DFT results

formula	symmetry	functional	computed energy band gap [eV]
ZrGeO4	P-4m2	GW (G0W0@PBEsol)	2.2